Compound & Space group & Method & Result \\
\hline
C$_{18}$H$_{13}$BrSe & P$\bar{1}$, No. 2 & r²SCAN+rVV10 & electron density-of-states effective mass 11 m0; electron effective density of states (Nc) at 300 K 9.1e+20 cm^-3; CB1–CB2 separation 0.00 eV; effective mass of a hole (m*$_{h}$) 20 m0; m$_{dh}$* 13 m0; hole effective density of states (Nv) at 300 K 1.2e+21 cm^-3 \\
K5PPo & P4/mmm & r²SCAN+rVV10 & electron density-of-states effective mass 0.20 m0; electron effective density of states (Nc) at 300 K 2.2e+18 cm^-3; CB1–CB2 separation 0.93 eV; effective mass of a hole (m*$_{h}$) 2.7 m0; m$_{dh}$* 11 m0; hole effective density of states (Nv) at 300 K 9.5e+20 cm^-3 \\
RbAgNpCl$_{6}$ & P$\bar{3}$1c, No. 163 & r²SCAN+rVV10 & electron density-of-states effective mass 8.3 m0; electron effective density of states (Nc) at 300 K 6e+20 cm^-3; energy offset of the next same-spin conduction band 0.00 eV; separation between the spin-up and spin-down conduction band minima 0.52 eV; effective mass of a hole (m*$_{h}$) 9.1 m0; m$_{dh}$* 6.8 m0 \\
Mg$_{3}$Ni$_{3}$PdO$_{8}$ & R$\bar{3}$m, No. 166 & r²SCAN+U & electron density-of-states effective mass 1.9 m0; electron effective density of states (Nc) at 300 K 6.6e+19 cm^-3; energy offset of the next same-spin conduction band 0.48 eV; effective mass of a hole (m*$_{h}$) 2.3 m0; m$_{dh}$* 5.3 m0; hole effective density of states (Nv) at 300 K 3.1e+20 cm^-3 \\
Pu(TeO$_{3}$)$_{2}$ & P2$_{1}$/c, No. 14 & DFT-r2SCAN & electron density-of-states effective mass 15 m0; electron effective density of states (Nc) at 300 K 1.4e+21 cm^-3; energy offset of the next same-spin conduction band 0.00 eV; separation between the spin-up and spin-down conduction band minima 0.99 eV; effective mass of a hole (m*$_{h}$) 5.2 m0; m$_{dh}$* 7.2 m0 \\
Ce(PO$_{4}$)Cl & C2/m, No. 12 & DFT-r2SCAN & electron density-of-states effective mass 42 m0; electron effective density of states (Nc) at 300 K 6.7e+21 cm^-3; CB1–CB2 separation 0.00 eV; effective mass of a hole (m*$_{h}$) 1.8 m0; m$_{dh}$* 11 m0; hole effective density of states (Nv) at 300 K 8.6e+20 cm^-3 \\
MgVF$_{6}$ & C2, No. 5 & r²SCAN+U & electron density-of-states effective mass 15 m0; electron effective density of states (Nc) at 300 K 1.4e+21 cm^-3; energy offset of the next same-spin conduction band 0.01 eV; separation between the spin-up and spin-down conduction band minima 0.75 eV; effective mass of a hole (m*$_{h}$) 9.6 m0; m$_{dh}$* 6.3 m0 \\
La$_{2}$WO$_{6}$ & P2$_{1}$2$_{1}$2$_{1}$, No. 19 & DFT-r2SCAN & electron density-of-states effective mass 12 m0; electron effective density of states (Nc) at 300 K 1e+21 cm^-3; CB1–CB2 separation 0.00 eV; effective mass of a hole (m*$_{h}$) 12 m0; m$_{dh}$* 13 m0; hole effective density of states (Nv) at 300 K 1.2e+21 cm^-3 \\
BaBiO(BO$_{3}$) & Pnma, No. 62 & DFT-r2SCAN & electron density-of-states effective mass 1.3 m0; electron effective density of states (Nc) at 300 K 3.6e+19 cm^-3; CB1–CB2 separation 0.00 eV; effective mass of a hole (m*$_{h}$) 6.2 m0; m$_{dh}$* 12 m0; hole effective density of states (Nv) at 300 K 1e+21 cm^-3 \\
Mn3Cr4CmO12 & Im-3 & r²SCAN+U & electron density-of-states effective mass 8.8 m0; electron effective density of states (Nc) at 300 K 6.6e+20 cm^-3; energy offset of the next same-spin conduction band 0.00 eV; separation between the spin-up and spin-down conduction band minima 0.91 eV; effective mass of a hole (m*$_{h}$) 5.5 m0; m$_{dh}$* 3.1 m0 \\
Pb$_{3}$Se$_{2}$S & Immm, No. 71 & r²SCAN+rVV10 & electron density-of-states effective mass 0.41 m0; electron effective density of states (Nc) at 300 K 6.6e+18 cm^-3; CB1–CB2 separation 1.16 eV; effective mass of a hole (m*$_{h}$) 0.15 m0; m$_{dh}$* 0.34 m0; hole effective density of states (Nv) at 300 K 5e+18 cm^-3 \\
Tl$_{2}$Au$_{2}$P$_{2}$Se$_{6}$ & C2/m, No. 12 & r²SCAN+rVV10 & electron density-of-states effective mass 0.49 m0; electron effective density of states (Nc) at 300 K 8.6e+18 cm^-3; CB1–CB2 separation 0.29 eV; effective mass of a hole (m*$_{h}$) 0.83 m0; m$_{dh}$* 1.4 m0; hole effective density of states (Nv) at 300 K 4e+19 cm^-3 \\
SrRhF6 & Fm-3m & DFT-r2SCAN & electron density-of-states effective mass 31 m0; electron effective density of states (Nc) at 300 K 4.3e+21 cm^-3; energy offset of the next same-spin conduction band 2.15 eV; effective mass of a hole (m*$_{h}$) 11 m0; m$_{dh}$* 10 m0; hole effective density of states (Nv) at 300 K 8.3e+20 cm^-3 \\
RbNaCdCl$_{4}$ & P2$_{1}$/m, No. 11 & r²SCAN+rVV10 & electron density-of-states effective mass 0.50 m0; electron effective density of states (Nc) at 300 K 8.8e+18 cm^-3; CB1–CB2 separation 1.19 eV; effective mass of a hole (m*$_{h}$) 1.6 m0; m$_{dh}$* 6.5 m0; hole effective density of states (Nv) at 300 K 4.2e+20 cm^-3 \\
Ba$_{2}$ThPuS$_{6}$ & P2$_{1}$/c, No. 14 & r²SCAN+rVV10 & electron density-of-states effective mass 5.8 m0; electron effective density of states (Nc) at 300 K 3.5e+20 cm^-3; energy offset of the next same-spin conduction band 0.00 eV; separation between the spin-up and spin-down conduction band minima 1.12 eV; effective mass of a hole (m*$_{h}$) 3.0 m0; m$_{dh}$* 1.7 m0 \\
FrCu$_{2}$BrCl$_{2}$ & P2$_{1}$/m, No. 11 & r²SCAN+rVV10 & electron density-of-states effective mass 0.36 m0; electron effective density of states (Nc) at 300 K 5.4e+18 cm^-3; CB1–CB2 separation 1.74 eV; effective mass of a hole (m*$_{h}$) 5.5 m0; m$_{dh}$* 4.2 m0; hole effective density of states (Nv) at 300 K 2.1e+20 cm^-3 \\
BaIn$_{2}$TiF$_{8}$ & P2/m, No. 10 & r²SCAN+U & electron density-of-states effective mass 2.8 m0; electron effective density of states (Nc) at 300 K 1.2e+20 cm^-3; CB1–CB2 separation 0.01 eV; effective mass of a hole (m*$_{h}$) 1.3 m0; m$_{dh}$* 1.8 m0; hole effective density of states (Nv) at 300 K 6.1e+19 cm^-3 \\
BaTeF6 & P21/c & DFT-r2SCAN & electron density-of-states effective mass 5.9 m0; electron effective density of states (Nc) at 300 K 3.6e+20 cm^-3; CB1–CB2 separation 0.00 eV; effective mass of a hole (m*$_{h}$) 3.4 m0; m$_{dh}$* 3.7 m0; hole effective density of states (Nv) at 300 K 1.8e+20 cm^-3 \\
Nb$_{2}$Br$_{8}$Cl & P$\bar{1}$, No. 2 & r²SCAN+rVV10 & electron density-of-states effective mass 3.8 m0; electron effective density of states (Nc) at 300 K 1.9e+20 cm^-3; energy offset of the next same-spin conduction band 0.17 eV; effective mass of a hole (m*$_{h}$) 1.6 m0; m$_{dh}$* 5.4 m0; hole effective density of states (Nv) at 300 K 3.1e+20 cm^-3 \\
CeNiF6 & Fm-3m & r²SCAN+U & electron density-of-states effective mass 39 m0; electron effective density of states (Nc) at 300 K 6e+21 cm^-3; energy offset of the next same-spin conduction band 0.15 eV; separation between the spin-up and spin-down conduction band minima 0.09 eV; effective mass of a hole (m*$_{h}$) 8.5 m0; m$_{dh}$* 18 m0 \\
KSmP$_{4}$O$_{12}$ & C2/c, No. 15 & DFT-r2SCAN & electron density-of-states effective mass 0.52 m0; electron effective density of states (Nc) at 300 K 9.5e+18 cm^-3; CB1–CB2 separation 0.37 eV; effective mass of a hole (m*$_{h}$) 7.2 m0; m$_{dh}$* 8.7 m0; hole effective density of states (Nv) at 300 K 6.5e+20 cm^-3 \\
Ta3SIBr6 & P3m1 & r²SCAN+rVV10 & electron density-of-states effective mass 6.4 m0; electron effective density of states (Nc) at 300 K 4e+20 cm^-3; CB1–CB2 separation 0.94 eV; effective mass of a hole (m*$_{h}$) 6.4 m0; m$_{dh}$* 11 m0; hole effective density of states (Nv) at 300 K 9.8e+20 cm^-3 \\
Na$_{2}$IrH$_{2}$F$_{8}$ & C2/m, No. 12 & DFT-r2SCAN & electron density-of-states effective mass 18 m0; electron effective density of states (Nc) at 300 K 2e+21 cm^-3; energy offset of the next same-spin conduction band 2.71 eV; separation between the spin-up and spin-down conduction band minima 2.30 eV; effective mass of a hole (m*$_{h}$) 19 m0; m$_{dh}$* 10 m0 \\
Ra$_{3}$TeSe$_{2}$ & P$\bar{3}$m1, No. 164 & r²SCAN+rVV10 & electron density-of-states effective mass 1.0 m0; electron effective density of states (Nc) at 300 K 2.6e+19 cm^-3; CB1–CB2 separation 1.23 eV; effective mass of a hole (m*$_{h}$) 1.3 m0; m$_{dh}$* 2.2 m0; hole effective density of states (Nv) at 300 K 8e+19 cm^-3 \\